Calculated properties

Q: What does hybrid DFT (HSE06) give for D03 triiron silicide (+2.4% uniaxial deformation along [001]) (remark: doubtful)?
A: The strain energy is -16.17 meV atom⁻¹ and the σ (uniaxial, tension positive) is -5.381 GPa.

Task: estimate the r2SCAN+D3(BJ) result for rhombohedral As4Te3 (space group R-3m, no. 166) (-1.5% uniaxial deformation along [0001]).
Answer: strain energy 0.625 meV atom⁻¹ and σ (uniaxial, tension positive) -0.492 GPa

Q: What does MACE-MPA-0 (machine-learned potential) give for monoclinic pentavanadium octasulfide (space group C2/m, no. 12) (+1.5% (100) biaxial strain)?
A: The strain energy is 3.170 meV atom⁻¹ and the average in-plane stress (tensile positive) is 2.012 GPa.

Task: estimate the PET-MAD-S 1.6 (machine-learned potential) result for monoclinic Bi6LaY5 (space group C2/m, no. 12) (-1.6% uniaxial deformation along [100]).
Answer: strain energy 1.169 meV atom⁻¹ and σ (uniaxial, tension positive) -0.725 GPa

Q: What does DFT (r2SCAN) give for InAl3Sb3As (space group P3m1) (+2% biaxial strain in the (11-20) plane, other dimensions held)?
A: The strain energy is 9.412 meV atom⁻¹ and the average in-plane stress (tensile positive) is 2.455 GPa.

Q: What does r2SCAN+D3(BJ) give for sellaite (magnesium fluoride) (-3% biaxial strain parallel to (001), zero out-of-plane strain)?
A: The strain energy is 18.34 meV atom⁻¹ and the average in-plane stress (tensile positive) is -8.985 GPa.

Task: estimate the PET-MAD-S 1.6 (machine-learned potential) result for BaSr3O8 (space group Pmm2) (+2.25% shear strain between [001] and [100]) (remark: doubtful: it relaxed to a cell whose proportions differ from the given one's by over 8%).
Answer: strain energy 1.171 meV atom⁻¹ and shear stress τ 0.914 GPa

Q: What does EAM (force field) give for orthorhombic FeNi5 (space group Cmmm, no. 65) (+4.5% uniaxial deformation along [001])?
A: The strain energy is 8.194 meV atom⁻¹ and the σ (uniaxial, tension positive) is 5.485 GPa.

Q: What does DFT (PBEsol) give for scheelite-type lutetium orthovanadate (+2.4% strain along [100], no Poisson relaxation)?
A: The strain energy is 4.762 meV atom⁻¹ and the σ (uniaxial, tension positive) is 6.077 GPa.

Q: What does CHGNet 0.3.0 (machine-learned potential) give for rhombohedral zinc oxide (space group R3m, no. 160) (-3% biaxial strain parallel to (10-10), zero out-of-plane strain)?
A: The strain energy is 20.29 meV atom⁻¹ and the average in-plane stress (tensile positive) is -9.634 GPa.

Q: What does DFT (r2SCAN) give for monoclinic NiS4Zr2 (space group Cm, no. 8) (-4.5% uniaxial deformation along [010])?
A: The strain energy is 20.39 meV atom⁻¹ and the σ (uniaxial, tension positive) is -7.527 GPa.

Task: estimate the PET-OMat-S (machine-learned potential) result for rhombohedral La2Ni9Y (space group R-3m, no. 166) (shear strain of +2.25% between the [0001] and [1-100] directions).
Answer: strain energy 1.039 meV atom⁻¹ and shear stress τ 0.993 GPa

Q: What does PET-OMAD-S (machine-learned potential) give for rhombohedral Al4Ni2PtW (space group R3m, no. 160) (+1.5% uniaxial deformation along [11-20])?
A: The strain energy is 0.906 meV atom⁻¹ and the σ (uniaxial, tension positive) is 1.496 GPa.

Q: What does vdW-DF2 give for SiC2N4 (space group Pn-3m) (+3% biaxial strain in the (001) plane, other dimensions held)?
A: The strain energy is 22.97 meV atom⁻¹ and the average in-plane stress (tensile positive) is 5.547 GPa.

Q: What does DFT (r2SCAN) give for monoclinic NNbTa (space group Cm, no. 8) (+0.75% (001) biaxial strain) (remark: doubtful)?
A: The strain energy is 2.097 meV atom⁻¹.

Q: What does CHGNet 0.3.0 (machine-learned potential) give for monoclinic As2CdGe2P2Zn (space group C2, no. 5) (shear strain of +3% between the [010] and [100] directions)?
A: The strain energy is 0.533 meV atom⁻¹ and the shear stress τ is 0.270 GPa.